We ran PBEsol on Ra2CaWO6 (Fm-3m) (remark: doubtful) and found that its direction-averaged hole mass mh (harmonic mean) is 2.484 m0.

When GdYSc2O6 (Pmn2_1) is calculated with HSE06, the direction-averaged hole mass mh (harmonic mean) is 0.974 m0, the max. atomic spin moment ms is 6.928 μB and the mixing enthalpy with respect to Pnma GdScO3 and Pnma YScO3 is 0.551 meV per atom.

When MgBeSe2 (Cm) is calculated with LDA, the direction-averaged hole mass mh (harmonic mean) is 0.459 m0.

We ran LDA on CsLiCd3O4 (Cm) and found that its direction-averaged hole mass mh (harmonic mean) is 0.789 m0.

We ran r2SCAN on Ba4LiCu2AgAs4 (Cm) and found that its direction-averaged hole mass mh (harmonic mean) is 0.380 m0 and its mixing enthalpy with respect to Amm2 Ba2LiCuAs2 and Amm2 Ba2CuAgAs2 is -7.601 meV per atom.

When HfSnS4 (Imma) is calculated with PBEsol, the direction-averaged hole mass mh (harmonic mean) is 0.324 m0, the Hill shear modulus is 25.87 GPa, the Young's modulus (Voigt–Reuss–Hill average) is 64.04 GPa, the highest Γ-point phonon frequency of the simulation cell is 329.5 cm⁻¹, the mixing enthalpy with respect to Fd-3m SnS2 and Fd-3m HfS2 is 61.19 meV per atom and the Poisson's ratio (Voigt–Reuss–Hill average) is 0.238.

When a sheet of WMo2SSe5 (Cm) (1 layer) is calculated with LDA, the direction-averaged hole mass mh (harmonic mean) is 0.558 m0.

When Cu3TaSSe3 (R3m) is calculated with PBEsol, the direction-averaged hole mass mh (harmonic mean) is 0.574 m0, the Hill shear modulus is 25.50 GPa, the Young's modulus (Voigt–Reuss–Hill average) is 63.32 GPa, the elastic stiffness coefficient c11 is 75.62 GPa, the elastic stiffness coefficient c12 is 22.53 GPa and the elastic stiffness coefficient c13 is 26.85 GPa.

When Cu2HfSe3 (P2_1/m) is calculated with rVV10 (remark: doubtful), the direction-averaged hole mass mh (harmonic mean) is 0.728 m0.

When Ca2Bi2SbPO8 (Cm) is calculated with mBJ (remark: doubtful), the direction-averaged hole mass mh (harmonic mean) is 5.491 m0.

We ran HISS+SOC on Cd2SnBr6 (C2/m) (remark: doubtful) and found that its direction-averaged hole mass mh (harmonic mean) is 1.369 m0.

We ran mBEEF on Rb2ScSbTe4 (P2/m) (remark: doubtful) and found that its direction-averaged hole mass mh (harmonic mean) is 0.354 m0.

We ran OFR2 on AuN2Te (P-1) (remark: doubtful) and found that its direction-averaged hole mass mh (harmonic mean) is 2.034 m0.

We ran r2SCAN on Ca2Mn2VO8 (C2) (remark: doubtful) and found that its direction-averaged hole mass mh (harmonic mean) is 2.848 m0.

When ordered AgAl0.5Ga0.5Se2 (Pc) is calculated with HSE06, the direction-averaged hole mass mh (harmonic mean) is 0.422 m0 and the mixing enthalpy with respect to Pna21 AgAlSe2 and Pna21 AgGaSe2 is 1.134 meV per atom.

We ran HSEsol on BaPdO3 (C2/m) (remark: doubtful) and found that its direction-averaged hole mass mh (harmonic mean) is 2.392 m0.